Simulation summary

r2SCAN run on AlIn2P2As (I-4m2) finished: calculated smallest direct gap = 1.368 eV
HSE06 run on Al2CaGe2O8 (P-3), with the lattice vectors of SrAl2Ge2O8 finished: calculated smallest direct gap = 5.553 eV
DD-RSH-CAM run on CdLaAsO (P4/nmm) finished: calculated smallest direct gap = 1.954 eV
M11-L run on Al2Ga3BAs6 (P3m1), biaxially strained by +1.6% in the (0001) plane, cell otherwise fixed finished: calculated smallest direct gap = 0.313 eV
HSE06 run on Zn3Mg2STe4 (R3m) finished: calculated smallest direct gap = 1.608 eV, hole mass (harmonic mean over directions) = 0.332 m_e
HSE06 run on CdSiP2 (cadmium silicon phosphide) (I-42d) finished: calculated smallest direct gap = 2.015 eV; vs experimental value: smallest direct gap 2.75 eV (chalcopyrite, 300 K, electroreflectance)
HSE06 run on GaAlN2 (P4/mmm), -1.5% uniaxial strain along [100] finished: calculated smallest direct gap = 3.769 eV
HSE06 run on Au2K3Br (P4/mmm) finished: calculated smallest direct gap = 2.193 eV
PBEsol+D3(BJ)+U run on CuAgHgSnS4 (I-4) (remark: doubtful: the gap is so narrow that the bands may be crossed or inverted) finished: calculated smallest direct gap = 0.058 eV
HSE06 run on Al3InSb4 (P3m1) finished: calculated smallest direct gap = 1.183 eV
HSE06 run on MgZnS2 (R3m), on the lattice of MgZnSe2 finished: calculated smallest direct gap = 2.981 eV
SOGGA11-X run on Na6OTe2 (P-3m1) finished: calculated smallest direct gap = 4.073 eV